{"formula": "Te-doped 3C-SiC (F-43m, 7.6×10²⁰ cm⁻³, 1.56% of Si sites substituted)", "case": "neutral dopants in a periodic supercell, undoped r2SCAN lattice parameters, without SOC", "xc": "TASK on r2SCAN geometries", "remark": "not checked against measurements", "E_F relative to the CB edge (undoped host, rigid bands, equal number of added electrons) [eV]": 0.688, "Fermi-level density of states N(E_F) for the same number of electrons in rigid host bands [per eV per cm³]": 3.7e+21}
{"formula": "InGaZnO4 (R3m) with Ti on 25% of the In sites (3.1×10²¹ cm⁻³)", "case": "crystal with Ga and Zn in separate layers, periodic array of neutral dopants, at the undoped r2SCAN lattice, no spin-orbit coupling", "xc": "TASK on r2SCAN geometries", "remark": "not checked against measurements; dopant states pin the Fermi level, so the carrier count is an estimate", "E_F relative to the CB edge (undoped host, rigid bands, equal number of added electrons) [eV]": 0.400, "Fermi-level density of states N(E_F) for the same number of electrons in rigid host bands [per eV per cm³]": 7.6e+20}
{"formula": "bismuth-doped SiGe (F-43m) with a dopant concentration of 2.2×10²⁰ atoms/cm³ (0.926% of the germanium replaced)", "case": "ordered alloy, periodic dopants in charge state q = 0, undoped lattice parameters from r2SCAN, w/o SOC", "xc": "TASK on r2SCAN geometries", "remark": "not checked against measurements", "ε_F − ε_c for the undoped host with a jellium background at matched electron concentration [eV]": 0.103}
{"formula": "4H-SiC (P63mc) with As on 2.78% of the Si sites (1.3×10²¹ cm⁻³)", "case": "periodic array of neutral dopants, site beside 4 C (quasi-cubic), at the undoped r2SCAN lattice, site symmetry 3m, no spin-orbit coupling", "xc": "HSE06 on r2SCAN geometries", "remark": "not checked against measurements; another form is close in energy, and other methods may prefer it", "E_F − E_C [eV]": 0.349}
{"formula": "monoclinic β-Ga₂O₃ (C2/m) with 1.67% of the Ga atoms replaced by Hf (6.3×10²⁰ cm⁻³)", "case": "periodic neutral impurity centers, 6 O in the first coordination shell, pristine r2SCAN lattice vectors, non-SOC calculation", "xc": "LAK on r2SCAN geometries", "remark": "not checked against measurements", "E_F − E_C [eV]": 0.808}
{"formula": "Si (Fd-3m) with Te on 1.85% of the Si sites (9.2×10²⁰ cm⁻³)", "case": "periodic array of neutral dopants, at the undoped r2SCAN lattice, no spin-orbit coupling", "xc": "LAK on r2SCAN geometries", "remark": "not checked against measurements", "E_F relative to the CB edge (undoped host, rigid bands, equal number of added electrons) [eV]": 0.375, "Fermi-level density of states N(E_F) for the same number of electrons in rigid host bands [per eV per cm³]": 8.6e+21}
{"formula": "P-doped 4H-SiC (P6₃mc, 1.0×10²¹ cm⁻³, 2.08% of Si sites substituted)", "case": "neutral dopants periodically arranged on quasi-cubic sites (4 C neighbors, symmetry 3m), undoped lattice constants from r2SCAN, SOC omitted", "xc": "LAK on r2SCAN geometries", "remark": "not checked against measurements; another form is close in energy, and other methods may prefer it", "E_F − E_C [eV]": 0.322}
{"formula": "InGaZnO₄ (space group R3m) with 6.25% Si substitution on the Zn sublattice (7.7×10²⁰ cm⁻³)", "case": "host crystal with unmixed Ga and Zn layers at its undoped r2SCAN lattice constants, regularly spaced neutral dopants on sites with mirror symmetry only, without spin-orbit effects", "xc": "LAK on r2SCAN geometries", "remark": "not checked against measurements", "ε_F − ε_c for the undoped host with a jellium background at matched electron concentration [eV]": 1.390}
{"formula": "Si-doped In₂O₃ (Ia-3, 9.5×10²⁰ cm⁻³, 3.12% of In sites substituted)", "case": "ordered neutral dopants, site CN = 6 (O neighbors), undoped-host lattice (r2SCAN), site sym. -3, w/o SOC", "xc": "HSE06 on r2SCAN geometries", "remark": "not checked against measurements; another form is close in energy, and other methods may prefer it", "E_F − E_C [eV]": 1.216}
{"formula": "SiGe (F-43m) with Sb on 3.12% of the Si sites (7.3×10²⁰ cm⁻³)", "case": "ordered alloy, periodic array of neutral dopants, at the undoped r2SCAN lattice, no spin-orbit coupling", "xc": "TASK on r2SCAN geometries", "remark": "not checked against measurements", "ε_F − ε_c for the undoped host with a jellium background at matched electron concentration [eV]": 0.239}
{"formula": "InGaZnO₄ (space group R3m) doped with 1.4×10²¹ cm⁻³ Ge on 11.1% of the Zn sites", "case": "ordered uncharged dopants in a crystal with separate gallium and zinc layers, r2SCAN-optimized lattice of the undoped material, spin-orbit effects ignored", "xc": "LAK on r2SCAN geometries", "remark": "not checked against measurements", "ε_F − ε_c for the undoped host with a jellium background at matched electron concentration [eV]": 1.855}
{"formula": "silicon-doped GaAs (F-43m) with a dopant concentration of 6.9×10²⁰ atoms/cm³ (3.12% of the gallium replaced)", "case": "neutral dopants in a periodic supercell, undoped r2SCAN lattice parameters, without SOC", "xc": "HSE06 on r2SCAN geometries", "remark": "not checked against measurements; the sampled k-points may miss some valleys", "ε_F − ε_c for the undoped host with a jellium background at matched electron concentration [eV]": 0.732}
{"formula": "P-doped 4H-SiC (P6₃mc, 3.0×10²¹ cm⁻³, 6.25% of Si sites substituted)", "case": "neutral dopants periodically arranged on quasi-cubic sites (4 C neighbors, symmetry 3m), undoped lattice constants from r2SCAN, SOC omitted", "xc": "HSE06 on r2SCAN geometries", "remark": "not checked against measurements; another form is close in energy, and other methods may prefer it; the Fermi level is uncertain", "E_F − E_C [eV]": 0.421}
{"formula": "InGaZnO₄ (space group R3m) doped with 3.1×10²¹ cm⁻³ H on 6.25% of the O sites", "case": "crystal with Ga and Zn in separate layers, periodic array of neutral dopants, site beside 1 Ga and 3 Zn, at the undoped r2SCAN lattice, no spin-orbit coupling", "xc": "LAK on r2SCAN geometries", "remark": "not checked against measurements; the Fermi level is uncertain", "E_F − E_C [eV]": 1.415}
{"formula": "Si (Fd-3m) doped with 0.781 at.% substitutional Bi (3.9×10²⁰ cm⁻³)", "case": "neutral dopants in a periodic supercell, undoped r2SCAN lattice parameters, without SOC", "xc": "TASK on r2SCAN geometries", "remark": "not checked against measurements", "ε_F − ε_c for the undoped host with a jellium background at matched electron concentration [eV]": 0.169}
{"formula": "monoclinic β-Ga₂O₃ (C2/m) with 1.67% of the Ga atoms replaced by Zr (6.3×10²⁰ cm⁻³)", "case": "periodic neutral impurity centers, 6 O in the first coordination shell, pristine r2SCAN lattice vectors, non-SOC calculation", "xc": "LAK on r2SCAN geometries", "remark": "not checked against measurements", "E_F − E_C [eV]": 0.804}